formula; space group; theory; remark; result
pyroxene CaGe2NiO6; -; r2SCAN+U; -; "area-weighted mean surface energy from the Wulff construction 1.04 J/m^2; proportion of the equilibrium particle surface occupied by the dominant facet type 43 %; equilibrium morphology flatness 1.23; elongation of the Wulff polyhedron 1.172; sphericity Ψ of the equilibrium particle shape 0.90; energy of formation of a 5 nm nanocrystal -2.054 eV/atom"
BiCd2O6Sb; P21, no. 4; DFT-r2SCAN; -; magnetic moment per atom 0.00 μ_B/atom
Ge2Ni2Tb; I4/mmm, no. 139; DFT-r2SCAN; -; "shear modulus of elasticity 55 GPa; modulus of elasticity 145 GPa"
Ni5O8; R-3m; DFT-r2SCAN; -; E_f -1.03 eV/atom
ISZr; Pmmn, no. 59; r2SCAN+rVV10; -; "shear modulus of elasticity 26 GPa; modulus of elasticity 61 GPa"
strontium hexaaluminate (Al12O19Sr); -; DFT-r2SCAN; -; "equilibrium morphology flatness 1; area-weighted mean surface energy from the Wulff construction 1.91 J/m^2; energy of formation of a 5 nm nanocrystal -3.178 eV/atom"
Ca35N12RuTe18; P1, no. 1; r2SCAN+rVV10; the magnetic order is undecided; magnetic moment per atom 0.03 μ_B/atom
InK2NaP2; Ibam, no. 72; DD-r2SCANH with spin-orbit coupling; -; computed E_gap 2.34 eV